We ran r²SCAN+rVV10 on C18H33N3O5 (P1) and found that its C11 is 27.5 GPa, its C12 is 6.6 GPa, its C13 is 3.4 GPa, its C22 is 16.9 GPa, its C23 is 6.2 GPa and its C33 is 29.8 GPa.